First-principles data

1. CoPd8 [#139]: r2SCAN meta-GGA compression modulus 182 GPa
2. BaCa2Si3O9 [#2]: r2SCAN meta-GGA crystal density 3.71 g/cm3, formation energy with respect to competing phases -8 meV/atom, E_coh per atom 6.33 eV atom⁻¹ [experimental value: density = 3.73 g/cm³ (walstromite, synthetic, X-ray cell)]